DFT results

bare bixbyite In2O3(111), recoil ejection of In from the surface, T = 0 K, cell area A = 1.78 nm², E_recoil = 15.89 eV, outward and ⊥ surface, In bound to 5 substrate O atoms, height −0.87 Å relative to the topmost atom, single trajectory; r2SCAN molecular dynamics; In kinetic energy perpendicular to the surface at 10.04 fs: 14.96 eV; In kinetic energy perpendicular to the surface at 21.08 fs: 13.14 eV; In kinetic energy perpendicular to the surface at 33.02 fs: 10.79 eV; In kinetic energy perpendicular to the surface at 44.04 fs: 8.71 eV; In kinetic energy perpendicular to the surface at 58.98 fs: 6.67 eV; In kinetic energy perpendicular to the surface at 72.82 fs: 5.79 eV